{"formula": "ZrCuZn3", "sg": "P21/m", "xc": "DFT-r2SCAN", "real permittivity ε′ at 633 nm": -2.8, "imaginary part of the dielectric function at 633 nm": 17}
{"formula": "SrZn3Al2", "sg": "P6/mmm", "xc": "DFT-r2SCAN", "real permittivity ε′ at 633 nm": -14, "imaginary part of the dielectric function at 633 nm": 28}
{"formula": "TaIrB", "sg": "Pmma, no. 51", "xc": "DFT-r2SCAN", "real permittivity ε′ at 633 nm": 11, "imaginary part of the dielectric function at 633 nm": 24}
{"formula": "Y4AsTe3", "sg": "I4/mmm", "xc": "r2SCAN+rVV10", "real permittivity ε′ at 633 nm": 0.79, "imaginary part of the dielectric function at 633 nm": 2.2}
{"formula": "Y4RuIn", "sg": "F-43m, no. 216", "xc": "DFT-r2SCAN", "real permittivity ε′ at 633 nm": 4.4, "imaginary part of the dielectric function at 633 nm": 18}
{"formula": "BaSc2Bi2O", "sg": "P4/mmm", "xc": "r2SCAN+rVV10", "real permittivity ε′ at 633 nm": 11, "imaginary part of the dielectric function at 633 nm": 8.6}
{"formula": "Pd4CuGaAs", "sg": "P4/mmm", "xc": "DFT-r2SCAN", "real permittivity ε′ at 633 nm": -4.6, "imaginary part of the dielectric function at 633 nm": 18}
{"formula": "Y2CuAu", "sg": "P2_1/m, no. 11", "xc": "DFT-r2SCAN", "real permittivity ε′ at 633 nm": -9.4, "imaginary part of the dielectric function at 633 nm": 12}